According to r²SCAN+SOC, Ge on the Si site in U3Si (triuranium silicide) (space group I4/mcm) (25% Ge) has a density of electronic states g(E) within roughly 0.4 eV on either side of the Fermi level of 2.012 states/eV per atom. According to HSE06, Ga substituting for Ge (5-fold site) in CaZn4Ge3 (space group P4/mmm) (1 in 12) has a density of electronic states g(E) within roughly 0.4 eV on either side of the Fermi level of 0.150 states/eV per atom. According to r²SCAN+SOC, a neutral Ta vacancy defect in TiTaNb6 (space group Amm2) (32-atom cell) has a density of electronic states g(E) within roughly 0.4 eV on either side of the Fermi level of 1.268 states/eV per atom. At the PBEsol level, CoB (space group Cmcm) shows a density of electronic states g(E) within roughly 0.4 eV on either side of the Fermi level of 0.457 states/eV per atom. At the HSE06 level, LaYMg2Cd4 (space group P4/mmm) shows a density of electronic states g(E) within roughly 0.4 eV on either side of the Fermi level of 0.334 states/eV per atom, a Voigt–Reuss–Hill shear modulus of 28.58 GPa, a polycrystalline Young's modulus (Hill) of 72.63 GPa, a C11 of 98.71 GPa, a C12 of 20.86 GPa and a C13 of 39.75 GPa. According to vdW-DF2, Zr3Ag (space group Pm-3n) has a density of electronic states g(E) within roughly 0.4 eV on either side of the Fermi level of 1.290 states/eV per atom. At the PBEsol level, Y substituting for Hf in Hf2Ge (space group I4/mcm) (1 in 16) shows a density of electronic states g(E) within roughly 0.4 eV on either side of the Fermi level of 0.518 states/eV per atom. At the r2SCAN level, a neutral Mo vacancy defect (next to 12 Al) in Mo2CuAl9 (space group P312) (36-atom cell) shows a density of electronic states g(E) within roughly 0.4 eV on either side of the Fermi level of 0.438 states/eV per atom. At the WC level, La4ZnCd2HgSi4 (space group C2) shows a density of electronic states g(E) within roughly 0.4 eV on either side of the Fermi level of 0.628 states/eV per atom. According to PBEsol, In on the Mg site (site 2 of 5) in Mg15Bi (space group P-6m2) (1 in 30) has a density of electronic states g(E) within roughly 0.4 eV on either side of the Fermi level of 0.439 states/eV per atom. According to HSE06, Fe on the Ga site in Ti2GaC MAX phase (1 in 8) has a density of electronic states g(E) within roughly 0.4 eV on either side of the Fermi level of 0.320 states/eV per atom, a near-EF spin polarization of 3.18 % and a largest local spin magnetic moment μ_spin of 3.010 μB. According to PBEsol, Ta7NbN4 (space group P3m1) has a density of electronic states g(E) within roughly 0.4 eV on either side of the Fermi level of 0.393 states/eV per atom. According to PBEsol, neutral antisite Bi on the Sn sublattice in In5Sn2Bi4 (space group P2/m) (33-atom cell) has a density of electronic states g(E) within roughly 0.4 eV on either side of the Fermi level of 0.490 states/eV per atom. According to r2SCAN, Ag2CuAl4 (space group Imm2) has a density of electronic states g(E) within roughly 0.4 eV on either side of the Fermi level of 0.317 states/eV per atom. According to PBEsol, Si2GeSn (space group Pmm2) has a density of electronic states g(E) within roughly 0.4 eV on either side of the Fermi level of 0.136 states/eV per atom. According to r²SCAN+rVV10, Pb on the Al site in Rh3Al (space group I4/mmm) (1 in 8) has a density of electronic states g(E) within roughly 0.4 eV on either side of the Fermi level of 0.834 states/eV per atom. According to r2SCAN, Pb substituting for Co in FeCo2Ga (space group Fm-3m) (1 in 16) has a density of electronic states g(E) within roughly 0.4 eV on either side of the Fermi level of 0.296 states/eV per atom, a near-EF spin polarization of 2.57 %, a total spin moment ms of the cell of 44.96 μB and a largest local spin magnetic moment μ_spin of 3.092 μB. According to HSE03, Au on the Pd site (8-fold site) in BaPd3Ga4 (space group P4/mmm) (8.33% Au) has a density of electronic states g(E) within roughly 0.4 eV on either side of the Fermi level of 0.386 states/eV per atom. At the PBEsol level, La2Ni4AsPN2 (space group Amm2) shows a density of electronic states g(E) within roughly 0.4 eV on either side of the Fermi level of 0.668 states/eV per atom and an alloy formation enthalpy from the Cmcm parent compounds LaNi2AsN and LaNi2PN of -0.370 meV/atom. According to BEEF-vdW, Au on the Ti site in C11b Ti2Pd (1 in 18) has a density of electronic states g(E) within roughly 0.4 eV on either side of the Fermi level of 0.969 states/eV per atom. According to AM05, ScBiS2(010) (space group C2/c) (9.1 Å film) has a density of electronic states g(E) within roughly 0.4 eV on either side of the Fermi level of 0.239 states/eV per atom. At the HSE06 level, FeBiO4 (space group I41md) shows a density of electronic states g(E) within roughly 0.4 eV on either side of the Fermi level of 0.065 states/eV per atom, a near-EF spin polarization of -85.51 % and a largest local spin magnetic moment μ_spin of 2.792 μB. At the HSE06 level, Cd substituting for Mn in MoMnFeAl (space group F-43m) (1 in 8) shows a density of electronic states g(E) within roughly 0.4 eV on either side of the Fermi level of 0.154 states/eV per atom. According to HSE06, neutral antisite Al on the Ni sublattice in ScHf2NiCu2Al3 (space group Amm2) (36-atom cell) has a density of electronic states g(E) within roughly 0.4 eV on either side of the Fermi level of 0.408 states/eV per atom.